Calculated properties

Ca1 Mn1 O7 P2 in #2 was studied in r²SCAN+U, where its Mn NQCC (absolute value) equals 14.4 MHz and its Mn NQR frequency ν_NQR (highest line) equals 4.25 MHz.
Within DFT (r2SCAN), Bi2 O2 Se1 in #139 is found to have an O NQCC (absolute value) of 0.045 MHz, an O NQR frequency ν_NQR (highest line) of 0.014 MHz, a principal EFG component V_zz at the Se site of 0.101 ×10²¹ V/m² and a η_Q(Se) of 0.00.
Ca1 Cu1 in #63 was studied in DFT (r2SCAN), where its Cu NQCC (absolute value) equals 16.1 MHz and its Cu NQR frequency ν_NQR (highest line) equals 9.02 MHz.
Within r²SCAN+U, C1 Li1 Mn1 O7 S1 in #4 is found to have a S NQCC (absolute value) of 4.38 MHz and a S NQR frequency ν_NQR (highest line) of 2.32 MHz.
La2 Pd1 Pt3 Zn4 in #115 was studied in DFT (r2SCAN), where its Pd NQCC (absolute value) equals 143 MHz and its Pd NQR frequency ν_NQR (highest line) equals 42.8 MHz.
C₂₆H₂₂Br₂N₂O₄ in #2 was studied in r²SCAN+rVV10, where its Br NQCC (absolute value) equals 546 MHz and its Br NQR frequency ν_NQR (highest line) equals 273 MHz.
Within DFT (r2SCAN), Ba1 La1 Zn4 in #191 is found to have a La NQCC (absolute value) of 62.2 MHz, a La NQR frequency ν_NQR (highest line) of 13.3 MHz, a principal EFG component V_zz at the Zn site of 6.09 ×10²¹ V/m², a η_Q(Zn) of 0.00, a Zn NQCC (absolute value) of 18.0 MHz and a Zn NQR frequency ν_NQR (highest line) of 5.39 MHz.
Hf3Ni2PdAl3 in P-62m was studied in DFT (r2SCAN), where its Ni NQCC (absolute value) equals 17.1 MHz, its Ni NQR frequency ν_NQR (highest line) equals 8.56 MHz, its principal EFG component V_zz at the Pd site equals 7.91 ×10²¹ V/m², its η_Q(Pd) equals 0.00, its Pd NQCC (absolute value) equals 126 MHz and its Pd NQR frequency ν_NQR (highest line) equals 37.9 MHz.
Within DFT (r2SCAN), Ag2 Ba1 Eu1 in #31 is found to have a Eu NQCC (absolute value) of 151 MHz and a Eu NQR frequency ν_NQR (highest line) of 43.5 MHz.
Within r²SCAN+U, Cu1 F6 Ga1 Ni1 in #163 is found to have a Ni NQCC (absolute value) of 1.48 MHz, a Ni NQR frequency ν_NQR (highest line) of 0.740 MHz, a principal EFG component V_zz at the Ga site of 1.72 ×10²¹ V/m², a η_Q(Ga) of 0.00, a Ga NQCC (absolute value) of 7.10 MHz and a Ga NQR frequency ν_NQR (highest line) of 3.55 MHz.
Within DFT (r2SCAN), Hf1 Sb1 Zr1 in #139 is found to have a Zr NQCC (absolute value) of 20.4 MHz, a Zr NQR frequency ν_NQR (highest line) of 5.50 MHz, a principal EFG component V_zz at the Sb site of -2.97 ×10²¹ V/m², a η_Q(Sb) of 0.00, a Sb NQCC (absolute value) of 39.0 MHz and a Sb NQR frequency ν_NQR (highest line) of 11.7 MHz.
Within DFT (r2SCAN), Ba1 Cr1 Cu2 S4 in #23 is found to have a Cu NQCC (absolute value) of 44.1 MHz, a Cu NQR frequency ν_NQR (highest line) of 22.0 MHz, a principal EFG component V_zz at the Cr site of 1.73 ×10²¹ V/m², a η_Q(Cr) of 0.80, a Cr NQCC (absolute value) of 6.28 MHz and a Cr NQR frequency ν_NQR (highest line) of 3.46 MHz.